Computed values

Formula; System; Theory; Remark; Result
amorphous In-Ga-Zn oxide (In:Ga:Zn = 10:1:1); O atom (of those within 4 Å) whose 1s level changes most at an O vacancy (charge +2); r2SCAN with half a core hole; "such values missed their lab check; a learned potential made the glass; some sites aren't minima in HSE06; some sites include a lasting rearrangement of the glass"; "16-site mean of the normalised first moment M1/M0 of the O K-edge XAS (528–548 eV integration window, 1 eV broadening, calibrated against the measured ZnO peak) 538.26 eV; O K-edge absorption centroid (528–548 eV, 1 eV broadening, calibrated to the measured ZnO peak, minimum over 16 sites) 537.77 eV; center of gravity of the O K-edge absorption spectrum between 528 and 548 eV (broadened by 1 eV, calibrated against the measured peak of ZnO, highest of 16 sites) 538.69 eV; 1-sigma spread of the intensity-weighted mean energy of the O K-edge absorption over 16 sites 0.31 eV; E_centroid (O K-edge XAS, 528–548 eV, 1 eV broadening, calibrated to expt. ZnO peak, avg. of the 3 sites bonded to 3 In + 1 Zn) 537.93 eV; site-averaged O K-edge XANES centroid for O coordinated by 4 In (6 sites, range 528–548 eV, broadening 1 eV, aligned to the experimental ZnO peak) 538.17 eV"
amorphous InGaZnO_x (In/Ga/Zn molar ratio 1/1/4); O atom (of those within 4 Å) whose 1s level changes most at an O vacancy (charge +2); r2SCAN with a full core hole; "such values missed their lab check; a learned potential made the glass; some sites include a lasting rearrangement of the glass"; "16-site mean of the normalised first moment M1/M0 of the O K-edge XAS (528–548 eV integration window, 1 eV broadening, calibrated against the measured ZnO peak) 538.44 eV; O K-edge absorption centroid (528–548 eV, 1 eV broadening, calibrated to the measured ZnO peak, minimum over 16 sites) 537.81 eV; center of gravity of the O K-edge absorption spectrum between 528 and 548 eV (broadened by 1 eV, calibrated against the measured peak of ZnO, highest of 16 sites) 538.87 eV; 1-sigma spread of the intensity-weighted mean energy of the O K-edge absorption over 16 sites 0.25 eV; normalized first moment of the O K-edge absorption spectrum over 528–548 eV (1 eV broadening, calibrated to the measured ZnO peak, 4-site average for O bound to 1 In, 1 Ga and 1 Zn) 538.48 eV; site-averaged O K-edge XANES centroid for O coordinated by 4 Zn (3 sites, range 528–548 eV, broadening 1 eV, aligned to the experimental ZnO peak) 538.50 eV"